V2MnB2 (space group P4/mbm), (201) surface, no spin by r²SCAN => work function 4.85 eV
(112̄0)-oriented Hf₉Mo₄Ge surface (space group #194) by r²SCAN => work function 3.44 eV